{"compound": "polar orthorhombic (Pca21) Hf0.5Zr0.5O2 with La on 3.12% of the cation sites and F on 1.56% of the anion sites", "system": "stress-free, one quasi-random Zr16Hf15LaO63F cell", "method": "r2SCAN+rVV10", "mean Bader charge of O [e]": -1.35}